First-principles data

magnesium oxide, interstitial H atom paired with an interstitial H atom, charge -1, spin 1/2, about D2h symmetry, nucleus: Mg with 2 H at 1.76 Å and 4 O at 2.03 to 2.14 Å, 1.76 Å from the atom with the most spin, mean of 2 alike | r²SCAN on HSE06 geometries (remark: this charge is never the stable one; the sign means little, as η is near 1) | ²⁵Mg quadrupolar coupling constant CQ: -6.11 MHz